Relaxed structures from a DFT study of Rh(hfac)(CO)2 adsorbed on Rh(211) precovered with 5.6 Al per nm²

They can include metastable forms and reference structures, such as a clean host or a free molecule. Learned potentials proposed many of the starting structures, and made any amorphous part.

A slab (Al10C7F6HO4Rh121), relaxed in rev-vdW-DF2 with the first 60 atoms held:
149
Lattice="13.4753 0 0 -2.6951 13.2031 0 0 0 27.5" pbc="T T F"
Rh 6.738 0 6
Rh -0.27 1.32 6
Rh 6.199 2.641 6
Rh -0.808 3.961 6
Rh 5.66 5.281 6
Rh -1.347 6.601 6
Rh 5.121 7.922 6
Rh -1.887 9.242 6
Rh 4.582 10.562 6
Rh -2.426 11.883 6
Rh 2.156 0.44 6.778
Rh 8.624 1.76 6.778
Rh 1.617 3.081 6.778
Rh 8.085 4.401 6.778
Rh 1.078 5.721 6.778
Rh 7.546 7.042 6.778
Rh 0.539 8.362 6.778
Rh 7.007 9.682 6.778
Rh 0 11.002 6.778
Rh 6.468 12.323 6.778
Rh 11.05 0.88 7.556
Rh 4.043 2.2 7.556
Rh 10.511 3.521 7.556
Rh 3.504 4.841 7.556
Rh 9.972 6.161 7.556
Rh 2.965 7.482 7.556
Rh 9.433 8.802 7.556
Rh 2.426 10.122 7.556
Rh 8.894 11.443 7.556
Rh 1.887 12.763 7.556
Rh 0 0 8.334
Rh 6.468 1.32 8.334
Rh -0.539 2.641 8.334
Rh 5.929 3.961 8.334
Rh -1.078 5.281 8.334
Rh 5.39 6.601 8.334
Rh -1.617 7.922 8.334
Rh 4.851 9.242 8.334
Rh -2.156 10.562 8.334
Rh 4.312 11.883 8.334
Rh 8.894 0.44 9.112
Rh 1.887 1.76 9.112
Rh 8.355 3.081 9.112
Rh 1.347 4.401 9.112
Rh 7.816 5.721 9.112
Rh 0.808 7.042 9.112
Rh 7.277 8.362 9.112
Rh 0.27 9.682 9.112
Rh 6.738 11.002 9.112
Rh -0.269 12.323 9.112
Rh 4.312 0.88 9.89
Rh 10.78 2.2 9.89
Rh 3.773 3.521 9.89
Rh 10.241 4.841 9.89
Rh 3.234 6.161 9.89
Rh 9.702 7.482 9.89
Rh 2.695 8.802 9.89
Rh 9.163 10.122 9.89
Rh 2.156 11.443 9.89
Rh 8.624 12.763 9.89
Rh 13.19 1.319 10.596
Rh 6.191 2.633 10.603
Rh 12.653 3.959 10.591
Rh 5.647 5.286 10.604
Rh 12.115 6.597 10.591
Rh 5.107 7.929 10.61
Rh 11.574 9.239 10.596
Rh 4.571 10.561 10.612
Rh 11.032 11.88 10.607
Rh 4.035 13.193 10.608
Rh 2.133 0.437 11.444
Rh 8.598 1.754 11.447
Rh 1.591 3.075 11.45
Rh 7.518 7.037 11.447
Rh -0.026 11.002 11.446
Rh 8.056 4.395 11.45
Rh 1.05 5.714 11.454
Rh 0.509 8.355 11.451
Rh 6.981 9.677 11.45
Rh 6.443 12.318 11.451
Rh 11.035 0.867 12.224
Rh 4.037 2.202 12.195
Rh 10.493 3.509 12.196
Rh 3.495 4.838 12.197
Rh 9.949 6.16 12.196
Rh 2.962 7.476 12.182
Rh 9.412 8.81 12.225
Rh 2.421 10.121 12.168
Rh 8.868 11.441 12.221
Rh 1.886 12.769 12.181
Rh 13.45 0.001 12.928
Rh 12.928 2.643 12.924
Rh 5.923 3.959 12.943
Rh 12.384 5.274 12.927
Rh 11.839 7.909 12.916
Rh 11.287 10.557 12.924
Rh 6.471 1.316 12.958
Rh 5.388 6.606 12.96
Rh 4.847 9.254 13.02
Rh 4.314 11.871 13.019
Rh 8.877 0.445 13.786
Rh 1.867 1.752 13.83
Rh 8.321 3.073 13.839
Rh 1.313 4.393 13.835
Rh 7.78 5.711 13.839
Rh 0.752 7.018 13.843
Rh 7.261 8.349 13.785
Rh 0.202 9.671 13.844
Rh 6.726 11 13.755
Rh -0.309 12.327 13.831
Rh 2.601 8.792 14.425
Rh 2.071 11.414 14.425
Rh 4.316 0.863 14.517
Rh 10.788 2.227 14.505
Rh 3.768 3.519 14.51
Rh 10.238 4.838 14.501
Rh 3.223 6.175 14.517
Rh 9.712 7.455 14.505
Rh 9.2 10.099 14.782
Rh 8.655 12.804 14.782
Al 11.015 11.874 15.023
Al 13.165 1.35 15.052
Al 6.079 2.617 15.082
Al 12.568 3.953 15.084
Al 5.535 5.256 15.082
Al 12.023 6.567 15.085
Al 4.953 7.91 15.123
Al 11.537 9.189 15.053
Al 3.894 13.15 15.124
Al 4.328 10.51 15.228
Rh 7.33 11.126 16.441
O 5.064 9.251 16.473
O 4.513 11.956 16.474
C 9.023 9.912 16.703
C 8.409 12.914 16.701
F 8.426 1.184 17.39
F 7.147 7.495 17.38
C 6.038 9.607 17.41
C 5.545 12.01 17.414
O 11.399 0.249 17.707
O 9.51 9.539 17.709
C 5.98 10.846 18.101
C 8.182 0.112 18.19
C 6.501 8.382 18.183
F 6.93 0.292 18.697
F 5.421 7.723 18.689
H 6.448 10.941 19.082
F 9.045 0.14 19.216
F 7.305 8.696 19.209

A slab (Al10C7F6HO4Rh121), relaxed in rev-vdW-DF2 with the first 60 atoms held:
149
Lattice="13.4753 0 0 -2.6951 13.2031 0 0 0 27.5" pbc="T T F"
Rh 6.738 0 6
Rh -0.27 1.32 6
Rh 6.199 2.641 6
Rh -0.808 3.961 6
Rh 5.66 5.281 6
Rh -1.347 6.601 6
Rh 5.121 7.922 6
Rh -1.887 9.242 6
Rh 4.582 10.562 6
Rh -2.426 11.883 6
Rh 2.156 0.44 6.778
Rh 8.624 1.76 6.778
Rh 1.617 3.081 6.778
Rh 8.085 4.401 6.778
Rh 1.078 5.721 6.778
Rh 7.546 7.042 6.778
Rh 0.539 8.362 6.778
Rh 7.007 9.682 6.778
Rh 0 11.002 6.778
Rh 6.468 12.323 6.778
Rh 11.05 0.88 7.556
Rh 4.043 2.2 7.556
Rh 10.511 3.521 7.556
Rh 3.504 4.841 7.556
Rh 9.972 6.161 7.556
Rh 2.965 7.482 7.556
Rh 9.433 8.802 7.556
Rh 2.426 10.122 7.556
Rh 8.894 11.443 7.556
Rh 1.887 12.763 7.556
Rh 0 0 8.334
Rh 6.468 1.32 8.334
Rh -0.539 2.641 8.334
Rh 5.929 3.961 8.334
Rh -1.078 5.281 8.334
Rh 5.39 6.601 8.334
Rh -1.617 7.922 8.334
Rh 4.851 9.242 8.334
Rh -2.156 10.562 8.334
Rh 4.312 11.883 8.334
Rh 8.894 0.44 9.112
Rh 1.887 1.76 9.112
Rh 8.355 3.081 9.112
Rh 1.347 4.401 9.112
Rh 7.816 5.721 9.112
Rh 0.808 7.042 9.112
Rh 7.277 8.362 9.112
Rh 0.27 9.682 9.112
Rh 6.738 11.002 9.112
Rh -0.269 12.323 9.112
Rh 4.312 0.88 9.89
Rh 10.78 2.2 9.89
Rh 3.773 3.521 9.89
Rh 10.241 4.841 9.89
Rh 3.234 6.161 9.89
Rh 9.702 7.482 9.89
Rh 2.695 8.802 9.89
Rh 9.163 10.122 9.89
Rh 2.156 11.443 9.89
Rh 8.624 12.763 9.89
Rh 6.725 0.006 10.616
Rh 13.189 1.314 10.604
Rh 6.185 2.635 10.619
Rh 12.652 3.959 10.593
Rh 5.651 5.268 10.614
Rh 12.118 6.601 10.593
Rh 5.111 7.919 10.618
Rh 11.577 9.24 10.595
Rh 4.57 10.566 10.611
Rh 11.032 11.881 10.604
Rh 8.586 1.768 11.416
Rh 1.588 3.075 11.45
Rh 8.051 4.399 11.437
Rh 7.517 7.046 11.435
Rh 6.979 9.674 11.449
Rh 6.443 12.317 11.445
Rh 2.125 0.432 11.455
Rh 1.059 5.716 11.453
Rh 0.516 8.351 11.455
Rh -0.033 10.992 11.455
Rh 11.018 0.873 12.219
Rh 4.043 2.204 12.172
Rh 10.498 3.52 12.193
Rh 3.504 4.847 12.192
Rh 9.963 6.165 12.182
Rh 2.969 7.478 12.211
Rh 9.411 8.804 12.202
Rh 2.421 10.105 12.189
Rh 8.868 11.443 12.223
Rh 1.882 12.752 12.169
Rh 12.917 2.645 12.921
Rh -1.077 5.288 12.927
Rh 11.856 7.915 12.934
Rh 11.296 10.551 12.931
Rh 10.74 13.195 12.94
Rh 5.934 3.936 13.026
Rh 5.4 6.583 12.97
Rh 4.856 9.252 12.977
Rh 4.294 11.883 12.963
Rh 6.457 1.324 13.061
Rh 8.363 3.075 13.745
Rh 8.87 0.457 13.753
Rh 1.811 1.758 13.849
Rh 1.307 4.397 13.844
Rh 7.806 5.727 13.774
Rh 0.806 7.027 13.838
Rh 7.245 8.358 13.834
Rh 0.226 9.651 13.843
Rh 6.724 11.021 13.809
Rh -0.351 12.284 13.856
Rh 4.159 0.84 14.389
Rh 10.792 2.248 14.518
Rh 3.725 3.493 14.463
Rh 10.256 4.858 14.488
Rh 3.285 6.127 14.539
Rh 9.709 7.481 14.5
Rh 2.712 8.811 14.53
Rh 9.169 10.109 14.526
Rh 2.094 11.424 14.462
Rh 8.594 12.799 14.827
Al 13.118 1.326 15.054
Al 12.578 3.958 15.086
Al 12.042 6.591 15.077
Al 5.019 7.869 15.1
Al 11.486 9.222 15.086
Al 4.49 10.578 15.147
Al 10.926 11.855 15.072
Al 5.669 5.163 15.186
Al 3.774 13.108 15.18
Al 5.87 2.489 15.312
Rh 6.053 12.464 16.084
O 6.405 1.164 16.505
O 6.507 3.829 16.468
C 8.114 13.102 16.664
C 7.727 3.584 17.064
F 7.947 5.965 17.1
C 7.687 1.033 17.171
C 8.313 2.375 17.288
C 6.02 11.255 17.512
O 11.123 0.243 17.741
C 8.319 4.816 17.725
H 9.271 2.406 17.813
F 9.67 4.784 17.77
O 6.07 10.464 18.352
C 7.333 0.575 18.601
F 3.885 12.652 18.611
F 7.875 4.919 19.004
F 8.442 0.355 19.341
F 6.597 1.52 19.251

A slab (Al10C7F6HO4Rh121), relaxed in rev-vdW-DF2 with the first 60 atoms held:
149
Lattice="13.4753 0 0 -2.6951 13.2031 0 0 0 27.5" pbc="T T F"
Rh 6.738 0 6
Rh -0.27 1.32 6
Rh 6.199 2.641 6
Rh -0.808 3.961 6
Rh 5.66 5.281 6
Rh -1.347 6.601 6
Rh 5.121 7.922 6
Rh -1.887 9.242 6
Rh 4.582 10.562 6
Rh -2.426 11.883 6
Rh 2.156 0.44 6.778
Rh 8.624 1.76 6.778
Rh 1.617 3.081 6.778
Rh 8.085 4.401 6.778
Rh 1.078 5.721 6.778
Rh 7.546 7.042 6.778
Rh 0.539 8.362 6.778
Rh 7.007 9.682 6.778
Rh 0 11.002 6.778
Rh 6.468 12.323 6.778
Rh 11.05 0.88 7.556
Rh 4.043 2.2 7.556
Rh 10.511 3.521 7.556
Rh 3.504 4.841 7.556
Rh 9.972 6.161 7.556
Rh 2.965 7.482 7.556
Rh 9.433 8.802 7.556
Rh 2.426 10.122 7.556
Rh 8.894 11.443 7.556
Rh 1.887 12.763 7.556
Rh 0 0 8.334
Rh 6.468 1.32 8.334
Rh -0.539 2.641 8.334
Rh 5.929 3.961 8.334
Rh -1.078 5.281 8.334
Rh 5.39 6.601 8.334
Rh -1.617 7.922 8.334
Rh 4.851 9.242 8.334
Rh -2.156 10.562 8.334
Rh 4.312 11.883 8.334
Rh 8.894 0.44 9.112
Rh 1.887 1.76 9.112
Rh 8.355 3.081 9.112
Rh 1.347 4.401 9.112
Rh 7.816 5.721 9.112
Rh 0.808 7.042 9.112
Rh 7.277 8.362 9.112
Rh 0.27 9.682 9.112
Rh 6.738 11.002 9.112
Rh -0.269 12.323 9.112
Rh 4.312 0.88 9.89
Rh 10.78 2.2 9.89
Rh 3.773 3.521 9.89
Rh 10.241 4.841 9.89
Rh 3.234 6.161 9.89
Rh 9.702 7.482 9.89
Rh 2.695 8.802 9.89
Rh 9.163 10.122 9.89
Rh 2.156 11.443 9.89
Rh 8.624 12.763 9.89
Rh 13.199 1.322 10.615
Rh 6.184 2.64 10.6
Rh 12.661 3.95 10.611
Rh 5.645 5.279 10.598
Rh 12.119 6.594 10.603
Rh 5.107 7.919 10.593
Rh 11.577 9.25 10.606
Rh 4.569 10.559 10.593
Rh 11.038 11.892 10.61
Rh 4.031 13.2 10.591
Rh 8.604 1.761 11.444
Rh 8.062 4.401 11.446
Rh -0.027 11.001 11.448
Rh 2.129 0.443 11.467
Rh 1.593 3.083 11.455
Rh 1.051 5.715 11.455
Rh 7.518 7.037 11.452
Rh 0.51 8.356 11.453
Rh 6.979 9.675 11.454
Rh 6.438 12.316 11.453
Rh 11.045 0.88 12.166
Rh 4.021 2.203 12.215
Rh 10.504 3.529 12.18
Rh 3.483 4.826 12.225
Rh 9.962 6.166 12.194
Rh 2.946 7.47 12.2
Rh 9.423 8.8 12.198
Rh 2.406 10.116 12.192
Rh 8.89 11.436 12.183
Rh 1.87 12.77 12.206
Rh 6.456 1.321 12.909
Rh 5.911 3.964 12.93
Rh 5.38 6.601 12.93
Rh 11.85 7.923 12.943
Rh 4.838 9.236 12.931
Rh 4.296 11.871 12.924
Rh 13.468 0.008 13.01
Rh 12.93 2.634 13.016
Rh 12.393 5.28 12.957
Rh -2.159 10.572 12.961
Rh 8.823 0.424 13.845
Rh 1.835 1.759 13.838
Rh 8.31 3.081 13.834
Rh 1.309 4.406 13.803
Rh 7.788 5.715 13.836
Rh 0.771 7.037 13.843
Rh 7.244 8.357 13.837
Rh 0.233 9.674 13.845
Rh 6.686 10.982 13.844
Rh -0.286 12.306 13.805
Rh 10.695 2.168 14.416
Rh 8.542 12.763 14.425
Rh 4.358 0.849 14.524
Rh 10.236 4.825 14.514
Rh 3.238 6.187 14.512
Rh 9.694 7.483 14.511
Rh 2.69 8.803 14.504
Rh 9.158 10.145 14.52
Rh 2.157 11.428 14.505
Rh 3.773 3.523 14.743
Al 6.146 2.615 15.04
Al 12.5 3.921 15.132
Al 5.588 5.283 15.056
Al 12.003 6.584 15.082
Al 5.021 7.908 15.082
Al 11.464 9.221 15.083
Al 4.472 10.533 15.082
Al 10.898 11.883 15.143
Al 3.955 13.165 15.073
Al 13.037 1.283 15.209
Rh 2.744 1.556 16.415
O 0.217 0.025 16.476
O -0.485 2.701 16.516
C 3.141 3.691 16.54
C 1.243 0.437 17.371
O 2.95 4.319 17.515
F -0.569 11.43 17.494
C 4.088 1.12 17.618
C 0.146 2.677 17.714
F 0.023 5.034 17.848
C 0.956 1.661 18.127
C -1.098 12.437 18.24
O 5.001 0.885 18.287
C -0.152 3.883 18.566
F -2.209 11.932 18.84
F 12.024 3.881 18.965
H 1.412 1.76 19.111
F -0.22 12.738 19.218
F 0.621 3.949 19.66
